First-principles data

LAK on r2SCAN geometries predicts that an O atom (neighbours Ga at 1.90 Å (which has 5 O), Ga at 1.94 Å (5 O), Ga at 2.07 Å (5 O), In at 2.17 Å (5 O); 2.34 Å from the defect) at an O vacancy with one H 2.9 Å away (charge 0; as H on metal; the missing O was bonded to 3 In and 1 Ga; the metals nearest to the vacant site are In at 1.8 Å, In at 2.2 Å, Ga at 2.2 Å, In at 3.4 Å and In at 3.6 Å) in amorphous InGaZnO4 (remark: not checked against measurements; a learned potential made the glass; it may ionize in a larger cell; this form is never the stable one in HSE06) has an A_iso(¹⁷O) of -66.7 MHz, a smallest-magnitude principal value of the ¹⁷O hyperfine tensor of -57.7 MHz, a principal ¹⁷O hyperfine coupling constant of intermediate magnitude of -57.9 MHz and a principal value of A(¹⁷O) with the largest magnitude of -84.6 MHz.